First-principles data

formula & space group & system & method & result \\
\hline
C12H8CaN2O6 & P21/c & - & r2SCAN+rVV10 & n-type DOS effective mass 2.8 m0; effective density of states in the conduction band at 300 K 1.2e+20 cm^-3; energy offset of the second conduction band from the first 0.06 eV; hole effective mass 4.5 m0; hole density-of-states effective mass 4.0 m0; hole effective density of states (Nv) at 300 K 2e+20 cm^-3 \\
Rb2Ga2P2S9 & Pmn21 & - & r2SCAN+rVV10 shifted to the HSE06 gap & direct absorption edge (α = 1 μm⁻¹) 4.00 eV; computed absorption onset relative to the band gap 0.34 eV; direct absorption edge (α = 10 μm⁻¹) 4.36 eV; direct contribution to the absorption coefficient at 589 nm 0.00 per μm; η_max of an ideal 0.5 μm thick solar cell (direct transitions only) 0.2 % \\
Ho5CoSb2 & Pnma & - & r2SCAN+rVV10 & density of states at the Fermi level 0.55 per eV per atom \\
NpB2O6 & C2 & - & r2SCAN+rVV10 & effective mass of holes at an angle of 27° to [101] 29 m0 \\
AuBaLaS2Se & Cmcm & - & r2SCAN+rVV10 & linear pressure coefficient of Eg 6.0 meV/GPa; computed band gap volume deformation potential -0.29 eV; bulk modulus B 48.1 GPa \\
B2CrW2 & P4/mbm & - & DFT (r2SCAN) & bulk modulus B 329 GPa \\
Cu3P5Sr6 & P4_2mc & - & r2SCAN+rVV10 & effective mass of electrons in the (001) plane 1.2 m0; electron m* (∥ c) 0.49 m0 \\
Ca2YRuO6 & Pc & 99Ru Mössbauer spectrum & DFT (r2SCAN) & Ru IS vs. Ru metal 0.07 mm/s; Ru quadrupole coupling constant -0.22 mm/s; principal EFG component Vzz at the Ru site -2.81 ×10²¹ V/m²; η of the EFG at Ru 0.43 \\